Formula & System & Functional & Remark & E$_{a}$ for desorption of the gaseous product (Arrhenius, 250 °C) [eV] & log10 k in s⁻¹ for the product desorption step at 250 °C \\
\hline
amorphous HfO2 with 6.7 OH per nm² & reaction C2H3O2* + H2 → AcOH + H* at a full inhibitor layer of acetic acid (bound by AcOH + OH* → C2H3O2* + H2O; 6.7 per nm²), 1.19 nm² cell, gas at 10 Pa & transition-state theory on rev-vdW-DF2//r2SCAN+rVV10 & r2SCAN+rVV10 missed its lab check on layers' densities and losses; one patch of a glass that a learned potential made; with estimated vibrations & 0.47 & 12.3 \\